Simulation summary

At the HSE06 level, a SrCaMn2O6(110) slab (space group Pmc21) (O termination above a half layer of Mn and O, from the bulk band edges) shows an E_vac − E_CBM of 4.5 eV.
According to r2SCAN, a Ba3Nb6Si4O26(0001) slab (space group P-62m) (Ba3O3 termination above 6 O and, on the other side, 6 O termination above 3 Nb) has a γ_avg of 1.06 J/m2, an E − E_VBM of occupied surface states of 1.36 eV and a mean tensile surface stress averaged over in-plane directions of 1.3 N/m.
At the HSE06 level, the (Al_Hf–Sc_Hf) defect complex in HfZrO4 (space group Pc) (ordered alloy phase) (remark: the host may rearrange around Al_Hf–Sc_Hf(0)) shows a metastable charge-state transition level (-/0) referenced to the VBM of 1.86 eV and a metastable charge-state transition level (-/0) under the CBM of 3.72 eV.
According to HSE06, the (11-20) surface of BaCN2 (space group R-3c) (ending in 2 N over Ba2C2, from the bulk band edges) has an IP of 4.8 eV.